Computed values

formula	symmetry	method	remark	result
tetragonal U$_{2}$PdC$_{2}$	No. 139	PBEsol+SOC	doubtful	mean density of states in a window of roughly ±0.2 eV centred on E$_F$ 2.271 states/eV per atom; largest single-site spin moment (m$_{max}$) 0.862 μB; highest atom-resolved orbital moment m$_L$ in absolute value 0.759 μB
FeAcKH$_6$	P3m1, No. 156	DFT (PBEsol)	doubtful	harmonic average of the effective mass of holes over crystal directions 8.123 m₀